Compound	Space group	Case	Method	Remark	Nuclear quadrupole coupling constant (NQCC) of gallium-69 [MHz]	Spin density integrated over the atom's Voronoi cell [electrons]
gallium nitride (GaN)	-	vacant Ga site, charge -1, spin 1, about Cs symmetry, nucleus: Ga with 4 N at 1.86 to 1.97 Å, 3.87 Å from the atom with the most spin	PBEsol on HSE06 geometries	-	-24.5	-0.001
IGZO (InGaZnO₄)	P2/m	F interstitial, Ga and Zn ordered in rows, charge 0, spin 1/2, about Cs symmetry, nucleus: Ga with 4 O at 1.81 to 1.86 Å, 1.81 Å from the atom with the most spin	PBEsol on HSE06 geometries	-	17.9	-0.004
monoclinic gallium oxide	-	vacant Ga site, charge -2, spin 1/2, on the Ga site with 4 O at a mean 1.84 Å, about Cs symmetry, nucleus: Ga with 6 O at 1.92 to 2.05 Å, part of the defect, 3.64 Å from the atom with the most spin	DD-PBE0 on HSE06 geometries	the state is in doubt	15.7	0.000